formula & space group & functional & cell volume per atom [Å³ per atom] \\
\hline
Mg5PdIn & P4/mmm & r2SCAN & 21.1 \\
monoclinic AuAsTe & Cm & LDA & 23.1 \\